Simulation summary

gaseous AlMe(NHMe), name: methyl(methylamido)aluminium by G0W0@ωB97X-D3(BJ)//ωB97X-D3(BJ) (remark: not checked against measurements) -> vertical ionization energy from occupied level 7 (counted from the HOMO, degenerate levels as one) 14.4 eV, vertical ionization energy from occupied level 8 (counted from the HOMO, degenerate levels as one) 14.7 eV, vertical ionization energy from occupied level 9 (counted from the HOMO, degenerate levels as one) 14.8 eV, vertical ionization energy from occupied level 10 (counted from the HOMO, degenerate levels as one) 16.2 eV, vertical ionization energy from occupied level 11 (counted from the HOMO, degenerate levels as one) 21.5 eV, vertical ionization energy from occupied level 12 (counted from the HOMO, degenerate levels as one) 21.9 eV
gaseous TaF5(AsH3), name: (arsine)pentafluorotantalum by G0W0@ωB97X-D3(BJ)//ωB97X-D3(BJ) (remark: not checked against measurements) -> vertical ionization energy from occupied level 7 (counted from the HOMO, degenerate levels as one) 16.7 eV, vertical ionization energy from occupied level 8 (counted from the HOMO, degenerate levels as one) 16.9 eV, vertical ionization energy from occupied level 9 (counted from the HOMO, degenerate levels as one) 17.3 eV, vertical ionization energy from occupied level 10 (counted from the HOMO, degenerate levels as one) 22.4 eV, vertical ionization energy from occupied level 11 (counted from the HOMO, degenerate levels as one) 35.8 eV, vertical ionization energy from occupied level 12 (counted from the HOMO, degenerate levels as one) 36.7 eV
gaseous ZrCp(NH2), name: amido(cyclopentadienyl)zirconium by G0W0@ωB97X-D3(BJ)//ωB97X-D3(BJ) (remark: not checked against measurements) -> vertical ionization energy from occupied level 7 (counted from the HOMO, degenerate levels as one) 11.8 eV, vertical ionization energy from occupied level 8 (counted from the HOMO, degenerate levels as one) 13.1 eV, vertical ionization energy from occupied level 9 (counted from the HOMO, degenerate levels as one) 13.4 eV, vertical ionization energy from occupied level 10 (counted from the HOMO, degenerate levels as one) 13.7 eV, vertical ionization energy from occupied level 11 (counted from the HOMO, degenerate levels as one) 15.3 eV, vertical ionization energy from occupied level 12 (counted from the HOMO, degenerate levels as one) 17.5 eV
gaseous RuBr, name: ruthenium monobromide by G0W0@ωB97X-D3(BJ)//ωB97X-D3(BJ) (remark: not checked against measurements) -> vertical ionization energy from occupied level 7 (counted from the HOMO, degenerate levels as one) 11.9 eV, vertical ionization energy from occupied level 8 (counted from the HOMO, degenerate levels as one) 22.4 eV
gaseous MoCl4(NCMe)2, name: bis(acetonitrile)tetrachloromolybdenum by G0W0@ωB97X-D3(BJ)//ωB97X-D3(BJ) (remark: not checked against measurements) -> vertical ionization energy from occupied level 7 (counted from the HOMO, degenerate levels as one) 11.2 eV, vertical ionization energy from occupied level 8 (counted from the HOMO, degenerate levels as one) 12.0 eV, vertical ionization energy from occupied level 9 (counted from the HOMO, degenerate levels as one) 12.5 eV, vertical ionization energy from occupied level 10 (counted from the HOMO, degenerate levels as one) 12.6 eV, vertical ionization energy from occupied level 11 (counted from the HOMO, degenerate levels as one) 12.8 eV, vertical ionization energy from occupied level 12 (counted from the HOMO, degenerate levels as one) 13.9 eV
gaseous SiH2BrI, name: bromoiodosilane by G0W0@ωB97X-D3(BJ)//ωB97X-D3(BJ) (remark: not checked against measurements) -> vertical ionization energy from occupied level 7 (counted from the HOMO, degenerate levels as one) 21.6 eV, vertical ionization energy from occupied level 8 (counted from the HOMO, degenerate levels as one) 24.7 eV
gaseous RhS, name: rhodium monosulfide by G0W0@ωB97X-D3(BJ)//ωB97X-D3(BJ) (remark: not checked against measurements) -> vertical ionization energy from occupied level 7 (counted from the HOMO, degenerate levels as one) 11.7 eV, vertical ionization energy from occupied level 8 (counted from the HOMO, degenerate levels as one) 12.3 eV, vertical ionization energy from occupied level 9 (counted from the HOMO, degenerate levels as one) 19.7 eV, vertical ionization energy from occupied level 10 (counted from the HOMO, degenerate levels as one) 21.2 eV
gaseous RuF2(CO)4, name: tetracarbonyldifluororuthenium by G0W0@ωB97X-D3(BJ)//ωB97X-D3(BJ) (remark: not checked against measurements) -> vertical ionization energy from occupied level 7 (counted from the HOMO, degenerate levels as one) 13.4 eV, vertical ionization energy from occupied level 8 (counted from the HOMO, degenerate levels as one) 15.9 eV, vertical ionization energy from occupied level 9 (counted from the HOMO, degenerate levels as one) 17.1 eV, vertical ionization energy from occupied level 10 (counted from the HOMO, degenerate levels as one) 17.6 eV, vertical ionization energy from occupied level 11 (counted from the HOMO, degenerate levels as one) 17.9 eV, vertical ionization energy from occupied level 12 (counted from the HOMO, degenerate levels as one) 20.2 eV